{"compound": "CaO₆Ti₂Zn", "space_group": "C2/c", "system": "n-type conduction", "method": "r²SCAN with spin–orbit coupling", "thermoelectric power at 900 K and a carrier density of 1e+18 cm⁻³ [μV K⁻¹]": -806, "thermoelectric power at 900 K and a carrier density of 1e+19 cm⁻³ [μV K⁻¹]": -607, "thermoelectric power at 900 K and a carrier density of 1e+20 cm⁻³ [μV K⁻¹]": -408, "thermoelectric power at 900 K and a carrier density of 1e+21 cm⁻³ [μV K⁻¹]": -206}
{"compound": "Mg2AlTaN4", "space_group": "Pmn21", "method": "r2SCAN", "elastic constant C44 [GPa]": 85.2, "elastic constant C55 [GPa]": 84.2, "elastic constant C66 [GPa]": 61.0}